First-principles data

crystal, system, method, remark, "log10 of the permeability in mol/(m s Pa) (that cell's, dilute gas, 25 °C)", "log10 of the permeability in mol/(m s Pa) (that cell's, dilute gas, 200 °C)", "log10 of the permeability in mol/(m s Pa) (that cell's, dilute gas, 400 °C)"
a-MgAl2O4, "one He atom, at one cell's bottleneck, in a ring of 3 Al, 1 Mg and 4 O atoms, centred 1.68 Å from the nearest atom of the undisturbed glass, closest contact He to Al 1.93 Å", transition-state theory on r2SCAN+rVV10, not checked against measurements; a learned potential made the glass; uncertain by an order of magnitude or more; a real film may be far more permeable, -40.7, -30.7, -25.6